cubic BAs, V(B)–Si(B), charge -2, atom: As with 2 B at 2.08 Å and 1 Si at 2.26 Å, 1.8 Å from the defect / r2SCAN ΔSCF (remark: such values missed their lab check; one k-point can split like atoms by about 0.3 eV) / core-level As 3d binding-energy shift (relative to the perfect crystal): -1.79 eV / initial-state part of the As 3d shift (relative to the perfect crystal): -1.71 eV / final-state (screening) part of the As 3d shift (relative to the perfect crystal): -0.08 eV
hexagonal GaN, Li(Ga)–As(N), charge -2, atom: As with 1 Li at 2.26 Å and 3 Ga at 2.26 Å, part of the defect / PBEsol ΔSCF on r2SCAN geometries (remark: such values missed their lab check) / core-level As 3d binding-energy shift (relative to As on Ga's site at charge +2): -6.03 eV
Al₂O₃ on In₀.₅Ga₀.₅As(001) (As-term.), As atom (bonded to 1 S at 2.39 Å, 1 Ga at 2.60 Å and 1 In at 2.69 Å; bonded to the added S; 0.9 Å into the In0.5Ga0.5As from the interface) at an As dangling bond (backed by one As, one Ga and one In) with S in place of the As (charge 0; 1.3 Å into the In0.5Ga0.5As from the interface) in a stack / PBEsol ΔSCF on HSE06 geometries (remark: atoms' shifts narrowly missed their lab check; one small model of the interface; the alloy is an ordered stand-in) / core-level As 3d binding-energy shift (relative to the mean line inside the In0.5Ga0.5As without the defect): 0.39 eV / initial-state part of the As 3d shift (relative to the mean line inside the In0.5Ga0.5As without the defect): 0.39 eV / final-state (screening) part of the As 3d shift (relative to the mean line inside the In0.5Ga0.5As without the defect): 0.00 eV
rutile GeO₂ (P4₂/mnm, #136), Si(Ge)–As(Ge), charge +1, atom: As with 6 O at 1.83 to 1.86 Å, part of the defect / HSE06 ΔSCF on r2SCAN geometries (remark: such values missed their lab check) / core-level As 3d binding-energy shift (relative to As on Ge's site at charge +1): -0.03 eV
zinc-blende GaAs, Si(Ga)–Cu(Ga), charge -1, atom: As with 1 Cu at 2.37 Å, 1 Si at 2.37 Å and 2 Ga at 2.46 Å, 2.4 Å from the defect / r2SCAN ΔSCF (remark: such values missed their lab check; one k-point can split like atoms by about 0.3 eV) / core-level As 3d binding-energy shift (relative to the perfect crystal): -0.29 eV / initial-state part of the As 3d shift (relative to the perfect crystal): -0.32 eV / final-state (screening) part of the As 3d shift (relative to the perfect crystal): 0.03 eV
B3 AlAs, Al(As), charge +4, atom: As with 5 Al at 2.47 to 2.64 Å, 2.6 Å from the defect / PBEsol ΔSCF on r2SCAN geometries (remark: such values missed their lab check; one k-point can split like atoms by about 0.3 eV) / core-level As 3d binding-energy shift (relative to the perfect crystal): 1.50 eV